DFT results

## Y3ZnIn2 (space group P4/mmm, tetragonal), (1 0 2)-oriented surface
r²SCAN results
surface energy σ: 1.1 J/m²

## ZrSnO4 (space group Cmmm, orthorhombic), (1 0 0)-oriented surface
r²SCAN results
surface energy σ: 1.1 J/m²

## Ba2AgScO4 (space group P4/mmm, tetragonal), (1 1 0)-oriented surface
r²SCAN results
remark: may be polar
surface energy σ: 1.8 J/m²

## Ba3Sn2O7 (space group I4/mmm, tetragonal), (0 0 1)-oriented surface
r²SCAN results
surface energy σ: 0.5 J/m²